Calculated properties

bare, unpassivated (001) surface of the monoclinic polymorph of HfO₂, C atom (bonded to 2 F and C) of intact adsorbed hexafluorobutadiene, adsorption density 0.95 nm⁻² by r2SCAN+rVV10 (remark: the surface is metastable, as it has a lower form; at best metastable, as a reacted form is lower; a bond of the surface opens) -> bond length d(C-F) 1.30 Å, interatomic distance between bonded C atoms 1.33 Å, height h above the top non-H atom of the adsorbate-free slab 3.1 Å
bare β-Si3N4(0001), C atom (bonded to 2 F and C) of intact adsorbed hexafluorobutadiene, coverage 0.67 per nm² by r2SCAN+rVV10 (remark: the surface is metastable, as it has a lower form; at best metastable, as a reacted form is lower) -> bond length d(C-F) 1.30 Å, interatomic distance between bonded C atoms 1.32 Å, height h above the top non-H atom of the adsorbate-free slab 3.3 Å